At the r²SCAN level, CuScTe2 (#160) shows an E_f of -0.72 eV atom⁻¹. At the LDA level, vanadium ditelluride (VTe2) (#187) (remark: doubtful: it includes the strain energy of another functional's geometry) shows an E_f of -0.24 eV atom⁻¹. At the SevenNet-l3i5 (machine-learned potential) level, VFeCoGe (F-43m) shows an E_f of -0.26 eV atom⁻¹. At the SevenNet-0 (machine-learned potential) level, CoRuAu2 (#119) (remark: doubtful: it relaxed to a cell whose proportions differ from the given one's by over 8%) shows an E_f of 0.45 eV atom⁻¹. According to LDA, tin diselenide (SnSe2) (#43) (remark: doubtful: it includes the strain energy of another functional's geometry) has an E_f of -0.21 eV atom⁻¹. When SnSe2 (P-3m1) is measured, the formation enthalpy is -124.7 kJ/mol (298 K). According to HSE, SnHg2ZnTe4 (Pmm2) has an E_f of -0.26 eV atom⁻¹. According to HSE, Hf3NbCN3 (#38) has an E_f of -1.48 eV atom⁻¹. At the SCAN level, TaW2MoP4 (#25) shows an E_f of -0.55 eV atom⁻¹. At the r2SCAN+SOC level, Ti2RuPtGa2 (P-6m2) shows an E_f of -0.71 eV atom⁻¹. At the HSE level, Hf4RhAg (P4/mmm) shows an E_f of -0.41 eV atom⁻¹. According to r²SCAN, BaVF6 (#166) has an E_f of -3.63 eV atom⁻¹. At the LDA level, ScZrNi2 (#225) shows an E_f of -0.45 eV atom⁻¹. According to GGA-PBEsol, ScNbFe4 (#216) has an E_f of -0.23 eV atom⁻¹. At the GGA-PBEsol level, VMnZn (#107) shows an E_f of -0.08 eV atom⁻¹. According to HSE, MoCd4 (#229) has an E_f of 0.55 eV atom⁻¹. At the PET-MAD-S 1.6+D3(BJ) (machine-learned potential) level, zinc hexafluorostannate (ZnSnF6) (#148) shows an E_f of -2.72 eV atom⁻¹. According to LDA, KRbAl2S4 (#6) has an E_f of -1.36 eV atom⁻¹. According to PET-OMAD-S (machine-learned potential), NaIrS2 (#164) has an E_f of -0.75 eV atom⁻¹. At the LDA level, YGaAl2N4 (Cm) (remark: doubtful: it includes the strain energy of another functional's geometry) shows an E_f of -1.36 eV atom⁻¹. At the TPSS level, Rb2AuF (#166) shows an E_f of -1.31 eV atom⁻¹. According to LDA, YZnPO (#129) (remark: doubtful: it includes the strain energy of another functional's geometry) has an E_f of -2.03 eV atom⁻¹. According to GGA-PBEsol, Ta3NbV2N6 (#174) has an E_f of -1.23 eV atom⁻¹. According to GGA-PBEsol, In3As2 (#164) has an E_f of -0.01 eV atom⁻¹. According to PET-OMat-S (machine-learned potential), CuHg2GaTe4 (#82) has an E_f of -0.22 eV atom⁻¹. At the GGA-PBEsol level, SrRuIrS6 (P312) shows an E_f of -0.57 eV atom⁻¹. At the LDA level, GeTa2C2Sn (#119) shows an E_f of 0.76 eV atom⁻¹. At the GGA-PBEsol level, BaBiSe3 (C2/m) shows an E_f of -0.97 eV atom⁻¹. At the GGA-PBEsol level, K2Mg2Si2O7 (#162) shows an E_f of -2.68 eV atom⁻¹. At the GGA-PBEsol level, W3Cu (#223) shows an E_f of 0.28 eV atom⁻¹. According to RPA@PBEsol, full-Heusler VFe2Ga (remark: doubtful: it includes the strain energy of another functional's geometry) has an E_f of -0.30 eV atom⁻¹. At the MACE-MPA-0 (machine-learned potential) level, CaMgGa2Al (I-4m2) shows an E_f of -0.35 eV atom⁻¹. At the vdW-DF2 level, HfSnS3Te (P3m1) shows an E_f of -0.93 eV atom⁻¹.